Calculated properties

1. Hg$_{2}$SeTe (P3m1), constrained to the Cd$_{2}$SeTe lattice: PBE mean distance to the nearest neighbour 2.736 Å, mean distance from the Hg site to its 4 nearest neighbours 2.782 Å
2. In4Ga3AlN8 (Pm), +2% biaxial strain in the (001) plane, other dimensions held: PBE mean distance to the nearest neighbour 2.043 Å, shortest distance from Al to its first shell of neighbours 1.910 Å, longest distance from Al to its first shell of neighbours 2.005 Å